First-principles data

the gas-phase protolysis Hf(CH3O)4 + CH3SH → Hf(CH3O)3(CH3S) + CH3OH was studied in ωB97X-D3(BJ), where its d(Hf–S) of the new bond in the first product equals 2.44 Å, its first-product Mayer bond order for the newly created Hf–S bond equals 1.00, its Hirshfeld atomic charge of hafnium in product 1 equals 0.77 e, its interatomic distance R(H-O) of the newly created bond in the second product equals 0.96 Å and its H–O Mayer bond order in the second product (new bond) equals 0.98.